Relaxed structures from a DFT study of the aqueous equilibrium [WO2(C2H4NO2)(C2H5NO2)(OH)] ⇌ [WO3(C2H4NO2)(C2H5NO2)]⁻ + H⁺; ligand, in any protonation state: glycinate

They can include metastable forms and fragments. Learned potentials proposed many of the starting structures.

A dissolved species (4 C, 9 H, 2 N, 7 O and 1 W atoms, charge -1, singlet), relaxed in B3LYP-D4 in a continuum of water:
23
pbc="F F F"
W 0.531 1.586 -0.173
N -1.987 -0.627 -1.822
C -2.738 -0.426 -0.559
C -1.841 -0.522 0.677
O -0.593 -0.295 0.521
O -2.383 -0.803 1.757
H -1.601 -1.577 -1.882
H -1.173 0.064 -1.9
H -3.55 -1.161 -0.499
H -3.178 0.582 -0.584
N 2.041 -0.196 -0.252
C 2.423 -0.72 1.068
C 2.037 0.255 2.172
O 1.283 1.239 1.813
O 2.425 0.074 3.331
H 2.864 0.143 -0.755
H 1.634 -0.933 -0.83
H 1.891 -1.662 1.265
H 3.501 -0.928 1.133
O 1.801 2.765 -0.479
O -0.827 2.524 0.465
O 0.041 1.115 -1.833
H -2.6 -0.496 -2.635

A dissolved species (4 C, 11 H, 2 N, 8 O and 1 W atoms, charge -1, singlet), relaxed in B3LYP-D4 in a continuum of water:
26
pbc="F F F"
W 0.823 2.02 0.996
N -1.465 1.267 0.656
C -2.092 1.15 -0.678
C -1.44 -0.009 -1.447
O -0.54 0.26 -2.288
O -1.82 -1.177 -1.145
H -1.553 0.374 1.148
H -2.01 1.93 1.213
H -1.951 2.095 -1.217
H -3.17 0.949 -0.585
N 0.166 -2.647 0.035
C 1.48 -2.252 -0.526
C 1.801 -0.778 -0.289
O 2.797 -0.31 -0.854
O 1.004 -0.159 0.499
H 0.108 -2.427 1.037
H -0.623 -2.137 -0.45
H 1.472 -2.456 -1.604
H 2.265 -2.866 -0.061
O 0.759 2.197 -0.917
O 0.156 3.571 1.459
O 0.381 1.138 2.692
O 2.553 2.212 1.217
H 0.011 -3.656 -0.073
H 0.54 0.182 2.706
H 0.35 1.527 -1.523

A dissolved species (4 C, 9 H, 2 N, 7 O and 1 W atoms, charge -1, singlet), relaxed in B3LYP-D4 in a continuum of water:
23
pbc="F F F"
W 0.623 -0.857 1.1
N -0.094 1.201 0.543
C -1.553 1.462 0.497
C -2.079 1.958 1.854
O -1.235 2.388 2.683
O -3.328 1.929 2.009
H 0.338 1.535 -0.322
H 0.275 1.81 1.288
H -2.094 0.561 0.187
H -1.761 2.25 -0.243
N 1.803 -0.505 -0.923
C 0.975 -0.657 -2.131
C -0.38 -1.261 -1.789
O -1.15 -1.631 -2.675
O -0.661 -1.323 -0.523
H 2.295 0.391 -0.929
H 2.533 -1.221 -0.899
H 1.464 -1.279 -2.893
H 0.784 0.33 -2.58
O -0.651 -0.914 2.286
O 2.002 -0.151 1.891
O 1.252 -2.668 0.95
H 0.641 -3.346 0.62

A dissolved species (4 C, 9 H, 2 N, 7 O and 1 W atoms, charge -1, singlet), relaxed in B3LYP-D4 in a continuum of water:
23
pbc="F F F"
W 0.441 1.104 1.183
N -0.942 0.957 -2.31
C -2.268 0.752 -1.683
C -2.185 -0.091 -0.409
O -3.249 -0.527 0.054
O -1.026 -0.29 0.093
H -0.529 0.069 -2.619
H -1.016 1.564 -3.135
H -2.944 0.276 -2.405
H -2.678 1.738 -1.421
N 1.731 -0.575 0.205
C 2.075 -1.66 1.136
C 1.091 -1.695 2.298
O 1.059 -2.663 3.065
O 0.343 -0.651 2.428
H 1.178 -0.933 -0.577
H 2.574 -0.161 -0.198
H 3.07 -1.471 1.566
H 2.102 -2.643 0.645
O 0.59 1.975 -0.377
O -0.972 1.807 1.987
O 1.826 1.708 2.084
H -0.27 1.407 -1.611

A dissolved species (4 C, 9 H, 2 N, 7 O and 1 W atoms, charge -1, singlet), relaxed in B3LYP-D4 in a continuum of water:
23
pbc="F F F"
W 1.614 -0.414 0.915
N -0.213 1.04 1.179
C -1.402 0.391 1.753
C -1.124 -1.073 2.049
O -1.96 -1.794 2.58
O 0.057 -1.506 1.689
H 0.142 1.761 1.812
H -0.444 1.527 0.311
H -1.72 0.879 2.685
H -2.248 0.434 1.051
N 0.379 -1.015 -1.078
C -0.632 -0.262 -1.845
C -0.099 0.959 -2.602
O 1.118 1.298 -2.455
O -0.915 1.548 -3.345
H -0.049 -1.9 -0.793
H 1.13 -1.29 -1.719
H -1.108 -0.915 -2.594
H -1.436 0.072 -1.173
O 2.526 -1.854 0.512
O 2.275 0.925 -0.223
O 2.256 0.138 2.44
H 1.854 1.051 -1.15

A dissolved species (4 C, 11 H, 2 N, 8 O and 1 W atoms, charge -1, singlet), relaxed in B3LYP-D4 in a continuum of water:
26
pbc="F F F"
W 2.35 -1.529 0.188
N -1.38 1.371 1.336
C -1.735 -0.002 1.694
C -0.682 -1.024 1.293
O 0.466 -0.572 0.96
O -0.986 -2.236 1.332
H -2.077 2.014 1.718
H -0.486 1.628 1.762
H -1.897 -0.137 2.78
H -2.678 -0.28 1.197
N -1.186 1.72 -1.39
C 0.125 1.19 -1.822
C 0.118 -0.338 -1.843
O 1.263 -0.898 -1.754
O -0.966 -0.928 -1.983
H -1.308 1.594 -0.31
H -1.277 2.719 -1.606
H 0.347 1.543 -2.84
H 0.901 1.565 -1.146
O 2.914 -1.881 1.806
O 2.796 0.386 0.189
O 3.653 -2.06 -0.844
O 1.174 -3.054 -0.013
H -1.95 1.223 -1.866
H 0.321 -2.968 0.484
H 2.182 0.953 0.678

A dissolved species (4 C, 9 H, 2 N, 7 O and 1 W atoms, charge -1, singlet), relaxed in B3LYP-D4 in a continuum of water:
23
pbc="F F F"
W 0.295 -1.025 1.333
N 1.084 1.172 1.241
C 2.323 1.337 0.465
C 2.984 -0.011 0.206
O 4.116 -0.066 -0.288
O 2.284 -1.049 0.514
H 1.224 1.471 2.209
H 0.34 1.762 0.863
H 2.097 1.783 -0.514
H 3.041 1.996 0.973
N -2.647 0.299 -0.573
C -2.231 -0.687 -1.598
C -0.712 -0.738 -1.775
O 0.008 -0.29 -0.819
O -0.275 -1.218 -2.832
H -3.665 0.279 -0.438
H -2.394 1.256 -0.848
H -2.572 -1.681 -1.271
H -2.717 -0.448 -2.552
O -1.323 -0.322 1.661
O -0.017 -2.656 0.723
O 0.935 -1.256 2.957
H -2.177 0.09 0.366

A dissolved species (4 C, 9 H, 2 N, 7 O and 1 W atoms, charge -1, singlet), relaxed in B3LYP-D4 in a continuum of water:
23
pbc="F F F"
W 0.323 0.73 -1.511
N 1.983 0.389 0.097
C 2.008 1.404 1.161
C 1.201 2.631 0.758
O 0.478 2.504 -0.303
O 1.245 3.66 1.441
H 2.874 0.374 -0.405
H 1.859 -0.545 0.491
H 3.032 1.714 1.412
H 1.549 0.999 2.075
N -1.125 -2.467 -0.197
C -2.31 -1.627 0.101
C -1.926 -0.251 0.65
O -0.73 0.152 0.444
O -2.8 0.388 1.254
H -0.592 -2.679 0.655
H -1.407 -3.362 -0.612
H -2.959 -2.152 0.813
H -2.866 -1.48 -0.836
O 1.477 1.388 -2.666
O -1.266 1.23 -2.108
O 0.421 -1.032 -1.837
H -0.47 -1.966 -0.88

A dissolved species (4 C, 11 H, 2 N, 8 O and 1 W atoms, charge -1, singlet), relaxed in B3LYP-D4 in a continuum of water:
26
pbc="F F F"
W 1.29 2.018 0.592
N -1.114 1.903 0.497
C -1.813 0.895 -0.315
C -2.052 -0.409 0.45
O -2.174 -1.463 -0.253
O -2.154 -0.36 1.696
H -1.466 1.835 1.457
H -1.374 2.835 0.167
H -1.247 0.691 -1.232
H -2.811 1.258 -0.617
N 0.108 -2.181 -1.517
C 0.949 -2.475 -0.333
C 1.173 -1.229 0.516
O 1.519 -1.374 1.702
O 0.997 -0.116 -0.081
H -0.855 -1.871 -1.194
H 0.514 -1.426 -2.084
H 1.927 -2.852 -0.668
H 0.456 -3.253 0.263
O 0.96 2.224 -1.329
O 1.063 3.688 1.041
O 0.958 1.217 2.325
O 3.03 1.793 0.528
H 0.009 -3.009 -2.115
H 1.176 0.256 2.353
H 0.93 1.407 -1.849

A dissolved species with 12 outer waters (4 C, 33 H, 2 N, 19 O and 1 W atoms, charge -1, singlet), relaxed in B3LYP-D4 in a continuum of water:
59
pbc="F F F"
W 0.122 1.082 -0.476
N -2.463 -2.766 -1.075
C -2.506 -2.515 0.383
C -1.878 -1.174 0.746
O -0.97 -0.777 -0.049
O -2.267 -0.594 1.777
H -2.758 -3.725 -1.287
H -1.514 -2.623 -1.491
H -1.939 -3.303 0.902
H -3.548 -2.552 0.723
N 1.755 -0.593 -0.274
C 1.965 -1.055 1.104
C 1.34 -0.085 2.087
O 0.558 0.803 1.605
O 1.573 -0.183 3.309
H 2.617 -0.196 -0.657
H 1.5 -1.374 -0.883
H 1.476 -2.029 1.258
H 3.03 -1.178 1.345
O 1.402 2.309 -0.526
O -1.351 1.993 -0.144
O 0.002 0.574 -2.197
H -3.114 -2.107 -1.579
O -2.397 0.87 -3.422
H -2.246 0.674 -4.359
H -1.509 0.763 -2.994
O 3.18 -2.196 4.325
H 2.855 -3.025 3.945
H 2.602 -1.501 3.934
O 3.062 3.072 1.611
H 2.434 2.797 0.91
H 2.605 2.885 2.459
O 2.202 0.342 -3.791
H 1.381 0.414 -3.242
H 2.366 -0.61 -3.863
O -4.13 2.054 -0.183
H -4.441 1.369 0.445
H -3.149 2 -0.15
O -1.149 -0.063 4.323
H -1.53 -0.211 3.434
H -0.189 -0.024 4.152
O -4.118 -0.889 -2.26
H -3.514 -0.246 -2.715
H -4.699 -1.229 -2.957
O -0.074 -2.196 -2.54
H -0.125 -2.43 -3.478
H -0.096 -1.212 -2.515
O 3.735 1.62 -1.846
H 2.967 1.96 -1.333
H 3.307 1.138 -2.591
O -4.954 0.07 1.694
H -4.041 -0.276 1.812
H -5.436 -0.654 1.266
O 1.814 2.499 4.113
H 2.455 2.567 4.836
H 1.682 1.535 3.983
O 5.267 3.68 -2.797
H 4.721 2.934 -2.443
H 6.126 3.583 -2.361

A dissolved species with 12 outer waters (4 C, 33 H, 2 N, 19 O and 1 W atoms, charge -1, singlet), relaxed in B3LYP-D4 in a continuum of water:
59
pbc="F F F"
W 0.582 1.225 0.037
N -2.055 -0.975 -1.461
C -2.665 -0.877 -0.119
C -1.656 -0.949 1.02
O -0.437 -0.672 0.781
O -2.107 -1.251 2.144
H -1.678 -1.925 -1.645
H -1.245 -0.32 -1.564
H -3.415 -1.669 -0.006
H -3.176 0.094 -0.041
N 2.287 -0.321 0.147
C 3.088 -0.202 1.373
C 2.273 0.475 2.46
O 1.216 1.094 2.052
O 2.622 0.451 3.646
H 2.875 -0.178 -0.677
H 1.92 -1.286 0.078
H 3.447 -1.177 1.731
H 3.966 0.436 1.189
O 1.745 2.504 -0.315
O -0.902 2.074 0.529
O 0.236 0.606 -1.616
H -2.76 -0.705 -2.174
O -4.062 0.521 -2.804
H -4.014 0.707 -3.753
H -3.625 1.297 -2.369
O -1.811 1.599 3.155
H -2.094 0.675 3.043
H -1.48 1.842 2.261
O 1.485 -3.164 2.977
H 1.443 -4.043 3.381
H 0.807 -2.624 3.463
O 0.191 0.897 5.045
H -0.428 1.255 4.369
H 1.067 0.882 4.603
O -0.366 -3.253 -1.748
H 0.256 -2.706 -2.292
H -0.502 -4.071 -2.249
O 1.311 -1.467 -2.972
H 1.15 -1.314 -3.915
H 0.943 -0.669 -2.515
O -0.523 2.491 -3.411
H -0.184 1.738 -2.866
H -0.548 2.176 -4.327
O 3.27 1.649 -2.572
H 2.781 2.012 -1.804
H 2.76 0.861 -2.816
O 0.876 4.545 -2.076
H 0.384 3.939 -2.667
H 1.234 3.937 -1.397
O -0.433 -1.731 4.246
H -1.03 -1.523 3.486
H -0.18 -0.85 4.605
O -2.679 2.599 -1.621
H -2.153 2.377 -0.821
H -1.999 2.67 -2.327
O 1.681 -3.178 0.222
H 1.459 -3.215 1.18
H 0.853 -3.313 -0.28

A dissolved species with 12 outer waters (4 C, 35 H, 2 N, 20 O and 1 W atoms, charge -1, singlet), relaxed in B3LYP-D4 in a continuum of water:
62
pbc="F F F"
W 0.998 1.641 0.365
N -1.348 1.379 -0.002
C -1.94 0.171 -0.591
C -2.092 -0.964 0.414
O -2.008 -2.149 -0.035
O -2.34 -0.686 1.615
H -1.84 1.602 0.866
H -1.548 2.16 -0.629
H -1.335 -0.16 -1.441
H -2.956 0.381 -0.969
N 0.346 -2.692 -1.488
C 1.348 -2.833 -0.412
C 1.528 -1.544 0.381
O 2.323 -1.585 1.339
O 0.851 -0.541 -0.007
H -0.583 -2.439 -1.084
H 0.651 -1.953 -2.162
H 2.314 -3.109 -0.856
H 1.036 -3.635 0.269
O 0.835 1.631 -1.613
O 0.702 3.364 0.508
O 0.541 1.177 2.144
O 2.751 1.48 0.415
H 0.238 -3.573 -2.004
H 0.276 0.327 2.595
H 0.925 0.781 -2.099
O 3.316 -0.063 3.427
H 3.617 -0.78 4.004
H 2.911 -0.523 2.657
O -2.843 1.732 2.863
H -2.706 0.849 2.445
H -3.8 1.879 2.822
O 3.058 2.746 -2.852
H 2.219 2.454 -2.422
H 2.835 2.841 -3.79
O -2.687 4.636 -0.728
H -2.348 4.445 0.173
H -2.038 4.229 -1.341
O -1.236 -4.144 1.675
H -1.07 -4.896 1.087
H -1.549 -3.419 1.077
O -0.918 3.457 -2.617
H -1.458 3.009 -3.285
H -0.272 2.772 -2.312
O 0.943 -3.325 3.175
H 1.586 -2.916 2.565
H 0.225 -3.672 2.592
O 1.531 -0.671 -3.003
H 2.435 -0.477 -2.639
H 1.617 -0.635 -3.967
O -0.378 -0.903 3.502
H 0.104 -1.761 3.454
H -1.149 -1.008 2.902
O -1.646 4.147 1.88
H -0.778 3.887 1.504
H -2.024 3.315 2.239
O 3.858 0.212 -1.858
H 3.534 0.481 -0.971
H 3.804 1.057 -2.354
O -3.049 -2.682 -2.575
H -2.699 -2.461 -1.683
H -2.62 -2.043 -3.163

A dissolved species with 12 outer waters (4 C, 35 H, 2 N, 20 O and 1 W atoms, charge -1, singlet), relaxed in B3LYP-D4 in a continuum of water:
62
pbc="F F F"
W 0.958 0.921 0.821
N -1.379 0.664 1.181
C -2.201 -0.199 0.32
C -2.175 -1.661 0.751
O -2.442 -2.512 -0.156
O -1.931 -1.933 1.95
H -1.514 0.373 2.154
H -1.739 1.62 1.124
H -1.863 -0.118 -0.719
H -3.258 0.116 0.349
N -0.081 -3.043 -1.619
C 0.841 -3.402 -0.52
C 1.06 -2.255 0.453
O 1.637 -2.485 1.53
O 0.627 -1.116 0.07
H -1.001 -2.75 -1.224
H 0.28 -2.257 -2.198
H 1.813 -3.689 -0.946
H 0.432 -4.265 0.02
O 0.266 1.272 -0.984
O 0.745 2.533 1.476
O 1.069 -0.014 2.499
O 2.66 0.835 0.352
H -0.27 -3.881 -2.204
H 1.315 -0.966 2.404
H 0.37 0.563 -1.665
O -2.329 -5.192 -0.081
H -3.225 -5.553 -0.007
H -2.438 -4.2 -0.056
O -1.957 2.882 -1.509
H -1.181 2.314 -1.312
H -1.737 3.753 -1.118
O 1.398 4.839 -0.032
H 1.259 4.107 0.604
H 1.593 4.365 -0.875
O -1.493 4.045 2.203
H -1.559 4.584 1.384
H -0.702 3.488 2.036
O -1.253 -4.551 2.519
H -1.493 -3.607 2.35
H -1.553 -4.994 1.702
O 1.743 3.234 -2.265
H 1.197 3.54 -3.005
H 1.211 2.519 -1.84
O 3.39 -0.693 -1.829
H 3.184 -0.165 -1.021
H 3.575 -1.585 -1.499
O 0.882 -0.658 -2.877
H 0.883 -0.433 -3.819
H 1.836 -0.687 -2.601
O -1.263 5.324 -0.264
H -1.485 6.227 -0.536
H -0.27 5.277 -0.234
O -0.861 5.715 4.296
H -0.391 6.468 3.91
H -1.078 5.134 3.525
O 4.641 -0.497 1.792
H 3.942 -0.027 1.287
H 5.421 -0.45 1.22
O -0.972 -5.627 -2.447
H -1.534 -5.561 -1.636
H -1.599 -5.69 -3.183
